Formula	System	Method	Remark	Surface energy σ (mean of both faces, relative to the crystal and free HF and H2O at 0 K) [J m-2]	Total energy referenced to the monoclinic (P21/c) bulk crystal and isolated HF and H2O at T = 0 K [meV per cation]	Oxygen-to-fluorine substitution energy of the bare film per O replaced by 2 F (reactant HF, byproduct H2O, negative if favorable) [eV]	Absolute value of the vacuum-level discontinuity across the film [eV]
a free-standing (110) film of 8 cation layers cut from monoclinic (P21/c) HfO2	with 1 × (O replaced by 2 F) on each face per 38 Å² cell	LDA on r²SCAN+rVV10 geometries	not checked against measurements	0.52	154.2	-2.830	0.00